DFT results

At the PET-OMat-S (machine-learned potential) level, Pb2Sn2S2SeTe in Pm (2/2 superlattice) shows a formation energy of -0.42 eV/atom.